First-principles data

layered hexagonal AlN alloyed with Zn and Ta (4.17% and 2.08% of the cation sublattice, respectively), flat layers imposed, σ = 0, single SQS configuration, Al45Zn2TaN48 / DFT-PBEsol (remark: not checked against measurements) / a-axis length 3.312 Å / unit-cell edge c 4.181 Å